complex of TaH4(CH3O) with AlH2(CH3O) formed when TaH3(CH3O)2 and AlH3 exchange ligands in the gas phase, singlet state by ωB97X-D3(BJ) -> entropy change from the isolated reactants at 298 K and 1 bar -160.3 J/(mol K), bond length d_Ta–Al of the additional bond between the two reacting species 2.95 Å, bond order (Mayer) of the additional Ta···Al bonding interaction between the reactants 0.19, net Hirshfeld charge on the first reactant moiety 0.08 e
indium gallium oxide (amorphous, 3 In per 1 Ga), O atom (neighbours In at 2.06 Å (which has 5 O), In at 2.09 Å (6 O), In at 2.11 Å (5 O)), melt-quench model no. 6, without defects, 1 eV smearing, energy calibration from the experimental ZnO peak position by LAK with a full core hole on r2SCAN geometries (remark: not checked against measurements; a learned potential made the glass) -> O K-edge XAS peak cross-section (1st of 2 peaks) 1.11 Mb, O K-edge absorption cross section at the 2nd of 2 peaks 0.77 Mb
reaction Cu(iPr-amd)* + H* → Cu* + HiPr-amd* on Al/Cu-terminated η2-CuAl(001) (axes b < c < a), HiPr-amd: N,N'-diisopropylacetamidine, iPr-amd: N,N'-diisopropylacetamidinate by RPBE//rev-vdW-DF2 (remark: this method puts whole depositions too far uphill) -> reaction energy for separately adsorbed reactants and products 0.45 eV
vanadium disilicide in P6222, #180, C bound to the V vacancy by DFT (r2SCAN) (remark: not checked against measurements) -> base-10 logarithm of the number of vacancies per host atom needed to bind half of the carbon atoms at 100 °C -13.3, base-10 logarithm of the number of vacancies per host atom needed to bind half of the carbon atoms at 400 °C -7.8, base-10 logarithm of the number of vacancies per host atom needed to bind half of the carbon atoms at 800 °C -5.3